DFT results

With GGA-PBEsol, we obtain for ZrNi2Si2 (space group I4/mmm) a heat of formation of -0.90 eV per atom.

Calculations on RhPtAg (space group P2/c) (2:2 superlattice) with GGA-PBEsol yield a heat of formation of 0.08 eV per atom.

With SCAN, we obtain for BaSrOTe (space group P4/nmm) (1 + 1 superlattice) (remark: doubtful: it includes the strain energy of another functional's geometry) a heat of formation of -2.50 eV per atom.

Calculations on TaCo4Cu (space group F-43m) with MACE-MPA-0 (machine-learned potential) yield a heat of formation of -0.07 eV per atom.

With r2SCAN+SOC, we obtain for HfZrNb4N2 (space group P4mm) (1:1 superlattice) (remark: doubtful: it includes the strain energy of another functional's geometry) a heat of formation of -0.91 eV per atom.

With MACE-MPA-0 (machine-learned potential), we obtain for BiTaO4 (space group P2/c) a heat of formation of -2.41 eV per atom.

With SCAN, we obtain for VWC2 (space group Imm2) (remark: doubtful: it includes the strain energy of another functional's geometry) a heat of formation of -0.12 eV per atom.

With GGA-PBEsol, we obtain for La2SeSF2 (space group P21/m) (2:2 superlattice) a heat of formation of -3.09 eV per atom.

Calculations on Zn2Hg4TeSSe4 (space group Cm) (2:2 superlattice) with GGA-PBEsol yield a heat of formation of -0.32 eV per atom.

With optB86b-vdW, we obtain for CaAuBi (space group P63mc) (remark: doubtful: it includes the strain energy of another functional's geometry) a heat of formation of -0.70 eV per atom.

Calculations on Ba2CoGe (space group R3m) with PET-OMat-S (machine-learned potential) yield a heat of formation of -0.19 eV per atom.

With GGA-PBEsol, we obtain for Ti2Pd2SiGe (space group Pmn21) a heat of formation of -0.86 eV per atom.

Calculations on ScZrN2 (space group P4/mmm) with optB88-vdW (remark: doubtful: it includes the strain energy of another functional's geometry) yield a heat of formation of -2.36 eV per atom.

With r²SCAN, we obtain for Zr8FeNiCo2 (space group P422) (1:1 superlattice) a heat of formation of -0.16 eV per atom.

Calculations on CoPdSi2 (space group P21) with PET-OMat-S (machine-learned potential) yield a heat of formation of -0.41 eV per atom.

With revTPSS, we obtain for Lu2SbAs (space group R-3m) (remark: doubtful: it includes the strain energy of another functional's geometry) a heat of formation of -1.43 eV per atom.

With GGA-PBEsol, we obtain for MnRhZn2 (space group P4/mmm) a heat of formation of -0.17 eV per atom.

Calculations on Nb4P2BN (space group P-3m1) (1:1 superlattice) with PET-OMat-S (machine-learned potential) yield a heat of formation of -0.84 eV per atom.

Calculations on Au3GaSe4 (space group I-42m) with r2SCAN+D4 yield a heat of formation of -0.11 eV per atom.

With PET-OMat-S (machine-learned potential), we obtain for CoNi3S4 (space group P-43m) a heat of formation of -0.36 eV per atom.

When InAs (F-43m) is measured, the formation enthalpy is -58.6 kJ/mol (298 K). With DFT-LDA, we obtain for rock-salt indium monoarsenide a heat of formation of -0.10 eV per atom.

With HSE, we obtain for HfFeIrAl (space group F-43m) a heat of formation of -0.75 eV per atom.

With GGA-PBEsol, we obtain for Zr4Co4NiPd (space group Pmmm) (1:1 superlattice) a heat of formation of -0.39 eV per atom.

Calculations on Y3ZnN (space group P4/mmm) with WC (remark: doubtful: it includes the strain energy of another functional's geometry) yield a heat of formation of -0.90 eV per atom.